Calculated properties

According to DFT-r2SCAN, GaAlAs2 (space group P-4m2) in which Cd replaces 3.12% of the Al atoms (3.4×10²⁰ cm⁻³) (ordered alloy, periodic dopants in charge state q = 0, undoped lattice parameters from r2SCAN, w/o SOC) (remark: not checked against measurements) has a doping-induced shift of the lowest sublevel of the split valence band edge of -0.294 eV, a spectral weight carried by the lowest component of the split valence band maximum of 15 %, a dopant-induced energy shift of the second-lowest-lying state split from the valence-band edge of 0.096 eV and a spectral weight of the second-lowest VBM-derived level of 83 %. At the DFT-r2SCAN level, Mn-doped Si (Fd-3m, 3.12 at.% substitutional Mn, 1.5×10²¹ cm⁻³) (periodically doped with neutral impurities, r2SCAN cell parameters from before doping, excluding SOC) (remark: not checked against measurements; its carriers are neither clearly free nor bound; the valence band edge is ill-defined) shows an energy of the lowest majority-spin VBM-derived level relative to the undoped VBM of -0.513 eV, a spectral weight (SW) of the lowest-energy majority-spin level arising from VBM splitting of 47 %, a shift due to doping of the second-lowest majority-spin level arising from the splitting of the valence band maximum (VBM) of 0.898 eV and a majority-spin spectral weight of the second-lowest level of the split valence band edge of 43 %. At the TASK on r2SCAN geometries level, 3C-SiC (F-43m) with Be on 6.25% of the Si sites (3.0×10²¹ cm⁻³) (periodic array of neutral dopants, at the undoped r2SCAN lattice, site symmetry -43m, no spin-orbit coupling) (remark: not checked against measurements; another form is close in energy, and other methods may prefer it) shows a doping-induced shift of the lowest level of the split valence band edge (minority spin) of -0.623 eV, a minority-spin spectral weight carried by the lowest level arising from the splitting of the valence band maximum (VBM) of 16 %, a ΔE on doping, 2nd-lowest split VBM level (minority spin) of 0.394 eV and a spectral weight of the second-lowest-energy component of the split valence band maximum in the minority-spin channel of 83 %. At the TASK on r2SCAN geometries level, InAlP2 (space group P-4m2) in which Cd replaces 3.12% of the In atoms (3.4×10²⁰ cm⁻³) (ordered alloy, periodic dopants in charge state q = 0, undoped lattice parameters from r2SCAN, w/o SOC) (remark: not checked against measurements) shows a doping-induced shift of the lowest sublevel of the split valence band edge of -0.260 eV, a spectral weight carried by the lowest component of the split valence band maximum of 12 %, a dopant-induced energy shift of the second-lowest-lying state split from the valence-band edge of 0.076 eV and a spectral weight of the second-lowest VBM-derived level of 87 %. At the LAK on r2SCAN geometries level, BN in the cubic F-43m structure with 6.25% of the N atoms replaced by Se (5.3×10²¹ cm⁻³) (periodically doped with neutral impurities, r2SCAN cell parameters from before doping, excluding SOC) (remark: not checked against measurements) shows a doping-induced shift of the lowest sublevel of the split valence band edge of -1.388 eV, a spectral weight carried by the lowest component of the split valence band maximum of 14 %, a dopant-induced energy shift of the second-lowest-lying state split from the valence-band edge of 0.333 eV and a spectral weight of the second-lowest VBM-derived level of 83 %. According to TASK on r2SCAN+rVV10 geometries, 2H-WS2:N (P63/mmc, [N] = 3.7×10²⁰ cm⁻³, 1% of S sites) (layered bulk, periodic dopants (q = 0), undoped r2SCAN+rVV10 cell, w/o SOC) (remark: not checked against measurements) has a doping-induced shift of the lowest sublevel of the split valence band edge of -0.553 eV, a spectral weight carried by the lowest component of the split valence band maximum of 12 %, a dopant-induced energy shift of the second-lowest-lying state split from the valence-band edge of 0.111 eV and a spectral weight of the second-lowest VBM-derived level of 86 %. According to HSE06 on r2SCAN geometries, InAlP2 (P-4m2) with C on 12.5% of the In sites (1.4×10²¹ cm⁻³) (ordered alloy, periodic array of neutral dopants, at the undoped r2SCAN lattice, site symmetry m, no spin-orbit coupling) (remark: not checked against measurements; another form is close in energy, and other methods may prefer it) has a doping-induced shift of the lowest level of the split valence band edge (minority spin) of -0.170 eV, a minority-spin spectral weight carried by the lowest level arising from the splitting of the valence band maximum (VBM) of 14 %, a ΔE on doping, 2nd-lowest split VBM level (minority spin) of -0.020 eV, a spectral weight of the second-lowest-energy component of the split valence band maximum in the minority-spin channel of 40 %, a doping shift of the third-lowest component of the split valence band edge, minority spin of 0.368 eV and a minority-spin spectral-weight fraction of the third-lowest VBM-derived level of 23 %. At the TASK on r2SCAN geometries level, hexagonal SiC (4H, P6₃mc) containing 7.6×10²⁰ Be atoms/cm³ in place of 1.56% of the Si atoms (periodically repeated neutral dopants, h site coordinated by 4 C, r2SCAN lattice constants of the pristine host, site symmetry 3m, no SOC) (remark: not checked against measurements; another form is close in energy, and other methods may prefer it; its carriers are neither clearly free nor bound; the valence band edge is ill-defined) shows a doping-induced shift of the lowest level of the split valence band edge (minority spin) of -0.175 eV, a minority-spin spectral weight carried by the lowest level arising from the splitting of the valence band maximum (VBM) of 48 %, a ΔE on doping, 2nd-lowest split VBM level (minority spin) of 0.338 eV and a spectral weight of the second-lowest-energy component of the split valence band maximum in the minority-spin channel of 51 %. At the TASK on r2SCAN geometries level, ZnSe:P (F-43m, [P] = 1.4×10²¹ cm⁻³, 6.25% of the Se sublattice) (periodically doped with neutral impurities, r2SCAN cell parameters from before doping, excluding SOC) (remark: not checked against measurements) shows a doping-induced shift of the lowest sublevel of the split valence band edge of -0.567 eV, a spectral weight carried by the lowest component of the split valence band maximum of 10 %, a dopant-induced energy shift of the second-lowest-lying state split from the valence-band edge of 0.216 eV and a spectral weight of the second-lowest VBM-derived level of 89 %. According to DFT-r2SCAN, 4H-SiC (P63mc) with V on 2.78% of the C sites (1.3×10²¹ cm⁻³) (periodic array of neutral dopants, site beside 4 Si (hexagonal), at the undoped r2SCAN lattice, site symmetry m, no spin-orbit coupling) (remark: not checked against measurements; another form is close in energy, and other methods may prefer it) has an energy of the lowest majority-spin VBM-derived level relative to the undoped VBM of -0.149 eV, a spectral weight (SW) of the lowest-energy majority-spin level arising from VBM splitting of 40 %, a shift due to doping of the second-lowest majority-spin level arising from the splitting of the valence band maximum (VBM) of -0.108 eV and a majority-spin spectral weight of the second-lowest level of the split valence band edge of 41 %. According to HSE06 on r2SCAN geometries, BAs:O (F-43m, [O] = 1.1×10²¹ cm⁻³, 3.12% of the As sublattice) (ordered neutral dopants, lattice constants fixed at pristine r2SCAN values, dopant site symmetry mm2, SOC neglected) (remark: not checked against measurements; another form is close in energy, and other methods may prefer it) has an energy of the lowest majority-spin VBM-derived level relative to the undoped VBM of -0.269 eV, a spectral weight (SW) of the lowest-energy majority-spin level arising from VBM splitting of 13 %, a shift due to doping of the second-lowest majority-spin level arising from the splitting of the valence band maximum (VBM) of -0.201 eV, a majority-spin spectral weight of the second-lowest level of the split valence band edge of 30 %, a doping-induced shift of the third-lowest split valence-band-edge level (majority spin) of -0.139 eV and a spectral weight of the third-lowest component of the split valence band edge, spin majority of 24 %. According to LAK on r2SCAN geometries, MgZnO2 (Pmc21) with Mo on 3.12% of the Zn sites (6.6×10²⁰ cm⁻³) (ordered alloy, periodic array of neutral dopants, at the undoped r2SCAN lattice, site symmetry 1, no spin-orbit coupling) (remark: not checked against measurements; another form is close in energy, and other methods may prefer it) has an energy of the lowest majority-spin VBM-derived level relative to the undoped VBM of -0.088 eV, a spectral weight (SW) of the lowest-energy majority-spin level arising from VBM splitting of 35 %, a shift due to doping of the second-lowest majority-spin level arising from the splitting of the valence band maximum (VBM) of 0.041 eV and a majority-spin spectral weight of the second-lowest level of the split valence band edge of 54 %. At the LAK on r2SCAN+rVV10 geometries level, 2H-MoTe2 (P63/mmc) with O on 6.25% of the Te sites (1.6×10²¹ cm⁻³) (bulk layered crystal, periodic array of neutral dopants, at the undoped r2SCAN+rVV10 lattice, no spin-orbit coupling) (remark: not checked against measurements) shows a doping-induced shift of the lowest sublevel of the split valence band edge of -0.444 eV, a spectral weight carried by the lowest component of the split valence band maximum of 28 %, a dopant-induced energy shift of the second-lowest-lying state split from the valence-band edge of 0.327 eV and a spectral weight of the second-lowest VBM-derived level of 61 %. At the LAK on r2SCAN geometries level, bulk AlSb (F-43m) in which 3.12% of the aluminum sites are occupied by cadmium (impurity density 5.4×10²⁰ cm⁻³) (ordered doping with neutral centers, lattice parameters constrained to undoped r2SCAN+rVV10 values, excluding spin-orbit coupling) (remark: not checked against measurements) shows a doping-induced shift of the lowest sublevel of the split valence band edge of -0.539 eV, a spectral weight carried by the lowest component of the split valence band maximum of 9 %, a dopant-induced energy shift of the second-lowest-lying state split from the valence-band edge of 0.121 eV and a spectral weight of the second-lowest VBM-derived level of 90 %. At the LAK on r2SCAN geometries level, MgZnO2 (space group 26, Pmc2₁) with an Nb concentration of 6.6×10²⁰ cm⁻³ on Zn sites (3.12% of them) (ordered alloy, periodic dopants in charge state q = 0, undoped lattice parameters from r2SCAN, w/o SOC) (remark: not checked against measurements) shows an energy of the lowest majority-spin VBM-derived level relative to the undoped VBM of -0.079 eV, a spectral weight (SW) of the lowest-energy majority-spin level arising from VBM splitting of 33 %, a shift due to doping of the second-lowest majority-spin level arising from the splitting of the valence band maximum (VBM) of 0.034 eV and a majority-spin spectral weight of the second-lowest level of the split valence band edge of 56 %. According to LAK on r2SCAN geometries, GaN (P63mc) with Sb on 1.39% of the N sites (6.1×10²⁰ cm⁻³) (periodic array of neutral dopants, at the undoped r2SCAN lattice, no spin-orbit coupling) (remark: not checked against measurements) has a doping-induced shift of the lowest sublevel of the split valence band edge of -0.082 eV, a spectral weight carried by the lowest component of the split valence band maximum of 78 %, a dopant-induced energy shift of the second-lowest-lying state split from the valence-band edge of 0.769 eV and a spectral weight of the second-lowest VBM-derived level of 14 %. According to LAK on r2SCAN geometries, Si3Ge (space group P-4m2) in which N replaces 2.08% of the Ge atoms (2.5×10²⁰ cm⁻³) (ordered alloy, charge-neutral dopants repeated periodically, cell at the pristine-host r2SCAN lattice, dopant site symmetry m (Cs), spin-orbit omitted) (remark: not checked against measurements; another form is close in energy, and other methods may prefer it) has an energy of the lowest majority-spin VBM-derived level relative to the undoped VBM of -0.028 eV, a spectral weight (SW) of the lowest-energy majority-spin level arising from VBM splitting of 63 %, a shift due to doping of the second-lowest majority-spin level arising from the splitting of the valence band maximum (VBM) of 0.045 eV and a majority-spin spectral weight of the second-lowest level of the split valence band edge of 31 %. According to LAK on r2SCAN geometries, AlN (P63mc) with Tl on 2.78% of the Al sites (1.3×10²¹ cm⁻³) (periodic array of neutral dopants, at the undoped r2SCAN lattice, no spin-orbit coupling) (remark: not checked against measurements) has a doping-induced shift of the lowest sublevel of the split valence band edge of -0.445 eV, a spectral weight carried by the lowest component of the split valence band maximum of 17 %, a dopant-induced energy shift of the second-lowest-lying state split from the valence-band edge of 0.061 eV and a spectral weight of the second-lowest VBM-derived level of 79 %. At the DFT-r2SCAN level, GaAs (F-43m) with Ca on 3.12% of the Ga sites (6.9×10²⁰ cm⁻³) (periodic array of neutral dopants, at the undoped r2SCAN lattice, no spin-orbit coupling) (remark: not checked against measurements) shows a doping-induced shift of the lowest sublevel of the split valence band edge of -0.553 eV, a spectral weight carried by the lowest component of the split valence band maximum of 8 %, a dopant-induced energy shift of the second-lowest-lying state split from the valence-band edge of 0.059 eV and a spectral weight of the second-lowest VBM-derived level of 90 %. At the HSE06 on r2SCAN geometries level, Zn2SnO4 (P4122) with 6.25% Al substitution for Zn (1.5×10²¹ cm⁻³) (charge-neutral periodic doping, site bonded to 6 oxygen atoms, cell fixed to the undoped r2SCAN lattice, dopant site symmetry 2, no spin-orbit interaction) (remark: not checked against measurements) shows a doping-induced shift of the lowest sublevel of the split valence band edge of -0.438 eV, a spectral weight carried by the lowest component of the split valence band maximum of 12 %, a dopant-induced energy shift of the second-lowest-lying state split from the valence-band edge of -0.048 eV, a spectral weight of the second-lowest VBM-derived level of 48 %, a doping-induced shift of the third-lowest split valence band edge level of 0.040 eV and a share of spectral weight in the third-lowest sublevel of the split VBM of 26 %. At the DFT-r2SCAN level, I-doped SnO2 (P42/mnm, 1.04% of O sites substituted, 5.7×10²⁰ cm⁻³) (supercell with periodic neutral dopants, lattice constants from r2SCAN for the undoped host, m site, no spin-orbit) (remark: not checked against measurements; another form is close in energy, and other methods may prefer it) shows a doping-induced shift of the lowest sublevel of the split valence band edge of -0.088 eV, a spectral weight carried by the lowest component of the split valence band maximum of 22 %, a dopant-induced energy shift of the second-lowest-lying state split from the valence-band edge of -0.045 eV, a spectral weight of the second-lowest VBM-derived level of 56 %, a doping-induced shift of the third-lowest split valence band edge level of 0.179 eV and a share of spectral weight in the third-lowest sublevel of the split VBM of 15 %. According to HSE06 on r2SCAN geometries, R3m InGaZnO4 with 25% of the Zn atoms replaced by Sn (3.1×10²¹ cm⁻³) (Ga/Zn layer-ordered crystal, periodic neutral dopants on C_s sites, pristine r2SCAN cell, no SOC) (remark: not checked against measurements; the host is distorted throughout the cell; another form is close in energy, and other methods may prefer it; the valence band edge is ill-defined) has a doping-induced shift of the lowest sublevel of the split valence band edge of -0.505 eV, a spectral weight carried by the lowest component of the split valence band maximum of 17 %, a dopant-induced energy shift of the second-lowest-lying state split from the valence-band edge of -0.331 eV, a spectral weight of the second-lowest VBM-derived level of 25 %, a doping-induced shift of the third-lowest split valence band edge level of -0.155 eV and a share of spectral weight in the third-lowest sublevel of the split VBM of 20 %. According to LAK on r2SCAN geometries, bulk BAs (F-43m) in which 1.56% of the boron sites are occupied by cadmium (impurity density 5.7×10²⁰ cm⁻³) (periodically doped with neutral impurities, r2SCAN cell parameters from before doping, excluding SOC) (remark: not checked against measurements; its carriers are neither clearly free nor bound; the valence band edge is ill-defined) has a doping-induced shift of the lowest sublevel of the split valence band edge of -0.402 eV, a spectral weight carried by the lowest component of the split valence band maximum of 39 %, a dopant-induced energy shift of the second-lowest-lying state split from the valence-band edge of 0.330 eV and a spectral weight of the second-lowest VBM-derived level of 59 %. According to HSE06 on r2SCAN geometries, bulk AlP (F-43m) in which 1.56% of the aluminum sites are occupied by magnesium (impurity density 3.8×10²⁰ cm⁻³) (periodically doped with neutral impurities, r2SCAN cell parameters from before doping, excluding SOC) (remark: not checked against measurements; its carriers are neither clearly free nor bound; the valence band edge is ill-defined) has a doping-induced shift of the lowest sublevel of the split valence band edge of -0.226 eV, a spectral weight carried by the lowest component of the split valence band maximum of 15 %, a dopant-induced energy shift of the second-lowest-lying state split from the valence-band edge of 0.084 eV and a spectral weight of the second-lowest VBM-derived level of 84 %.